DFT results

[r2SCAN+rVV10] surface-hydroxylated bixbyite-structured In2O3(111) bearing 3.4 bridge-bonded OH per nm², surface O atom (bonded to 2 In, and to Hf of the adsorbate; 0.3 Å below the adsorbate-free surface's top heavy atom) beside the adsorbed product of the step O-H* + HfCl4 → O-HfCl3* + HCl, surface coverage 0.56 nm⁻² (remark: the product may have lower forms): smallest bonded O–In distance = 2.22 Å, maximum bond distance r_max(O–In) = 2.32 Å, bond length between surface O and adsorbate Hf = 1.93 Å